r2SCAN gives a freestanding 0.59-nm-diameter nanowire oriented along the [001] direction of dimolybdenum nitride in I4₁/amd (Mo₁₂N₆ per period, 18 atoms in total) a bond deficit of the ideal cut normalised to the bulk bond count (r_cut = 2.51 Å) of 28 % and an undercoordinated atom fraction (as cut, before relaxation) of 89 %.

PBEsol predicts that a freestanding 0.44-nm-diameter nanowire oriented along the [100] direction of platinum in Fm3̄m (4 atoms per period) has a bond deficit of the ideal cut normalised to the bulk bond count (r_cut = 3.32 Å) of 58 % and an undercoordinated atom fraction (as cut, before relaxation) of 100 %.